Computed values

Sc4TiZn5 in P4/mmm / DFT (r2SCAN) / site-averaged Ti spin moment (incl. induced contributions): 1.25 Bohr magnetons
BaMn2PN in Cmcm / DFT (r2SCAN) / site-averaged Mn spin moment (incl. induced contributions): 4.15 Bohr magnetons
Fe2 Ge1 Si1 Y1 in I4mm, No. 107 / DFT (r2SCAN) / site-averaged Fe spin moment (incl. induced contributions): 2.56 Bohr magnetons
Os1 V1 in Pm-3m, No. 221 / DFT (r2SCAN) / site-averaged V spin moment (incl. induced contributions): 0.73 Bohr magnetons
CoHPO<sub>4</sub>·H<sub>2</sub>O in R-3, No. 148 / r2SCAN+U / site-averaged Co spin moment (incl. induced contributions): 3 Bohr magnetons
Ga1 Y1 Zr1 in I4/mmm, No. 139 / DFT (r2SCAN) / site-averaged Y spin moment (incl. induced contributions): 0.20 Bohr magnetons / site-averaged Zr spin moment (incl. induced contributions): 0.21 Bohr magnetons
Hf1 Te4 Ti2 in C2/m, No. 12 / DFT (r2SCAN) / site-averaged Ti spin moment (incl. induced contributions): 0.89 Bohr magnetons
Cr1 Ga1 Ru1 in I4mm, No. 107 / DFT (r2SCAN) / site-averaged Cr spin moment (incl. induced contributions): 2.5 Bohr magnetons
Mo1 O6 Pa1 Sr1 in P-31c, No. 163 / DFT (r2SCAN) / site-averaged Mo spin moment (incl. induced contributions): 1 Bohr magnetons
Ba1 Co1 La1 O6 Ta1 in Cm, No. 8 / r2SCAN+U / site-averaged Co spin moment (incl. induced contributions): 3 Bohr magnetons
Ag2 Zr1 in Cmcm, No. 63 / DFT (r2SCAN) / site-averaged Zr spin moment (incl. induced contributions): 0.65 Bohr magnetons
Ir1 K2 O4 Rb2 in C2/m, No. 12 / DFT (r2SCAN) / site-averaged Ir spin moment (incl. induced contributions): 3 Bohr magnetons